VSn2 (Fddd), uniaxially strained by +0.8% along [010]; LDA; density of electronic states g(E) within roughly 0.4 eV on either side of the Fermi level 0.693 states/eV per atom
PbSi2C2Sn (P3m1); GGA-PBEsol; density of electronic states g(E) within roughly 0.4 eV on either side of the Fermi level 0.240 states/eV per atom
TaNb2N3 (P2/m); AM05; density of electronic states g(E) within roughly 0.4 eV on either side of the Fermi level 0.445 states/eV per atom
Hf4AlN3 (P6_3/mmc); GGA-PBE; density of electronic states g(E) within roughly 0.4 eV on either side of the Fermi level 0.243 states/eV per atom
Ta2Nb3TiC6 (Pm), uniaxially strained by -1.2% along [010]; GGA-PBEsol; density of electronic states g(E) within roughly 0.4 eV on either side of the Fermi level 0.333 states/eV per atom; energy difference ΔE with respect to the unstrained lattice 2.660 meV atom⁻¹; uniaxial stress (tension positive) -6.436 GPa
Si6Ge5Sn (P3m1), uniaxially strained by +2% along [0001]; GGA-PBEsol; density of electronic states g(E) within roughly 0.4 eV on either side of the Fermi level 0.090 states/eV per atom; energy difference ΔE with respect to the unstrained lattice 3.959 meV atom⁻¹; uniaxial stress (tension positive) 2.741 GPa
LaIr3 (R-3m); GGA-PBEsol; density of electronic states g(E) within roughly 0.4 eV on either side of the Fermi level 0.887 states/eV per atom
Ni3S4 (Fd-3m); WC; density of electronic states g(E) within roughly 0.4 eV on either side of the Fermi level 0.569 states/eV per atom
AuCu3Sn4 (C2), under biaxial strain of -0.5% in the (001) plane; r²SCAN; density of electronic states g(E) within roughly 0.4 eV on either side of the Fermi level 0.314 states/eV per atom; energy difference ΔE with respect to the unstrained lattice 0.443 meV atom⁻¹; avg. in-plane stress (+ = tension) -0.732 GPa
NaLiMn4S8 (F-43m); GGA-PBEsol (remark: doubtful); density of electronic states g(E) within roughly 0.4 eV on either side of the Fermi level 0.491 states/eV per atom; spin polarization P close to the Fermi level -84.69 %
Sc2NbVAl4Sb4 (C222), -0.8% biaxial strain in the (010) plane; GGA-PBE; density of electronic states g(E) within roughly 0.4 eV on either side of the Fermi level 0.538 states/eV per atom
Hf2Se3Te (P-3m1); PBE+D3(BJ); density of electronic states g(E) within roughly 0.4 eV on either side of the Fermi level 0.187 states/eV per atom